DFT results

formula & functional & remark & first-neighbour Hf distance at the step foot [Å] & Hirshfeld local magnetic moment magnitude at the bottom of the step [Bohr magnetons] \\
\hline
single Fe atom adsorbed at the B step edge (triangular microfacet) of Hf(0001) & PBEsol & the adatom is metastable, as it's lower once it enters or rearranges the surface; functionals disagree on its spin & 2.32 & 0.00 \\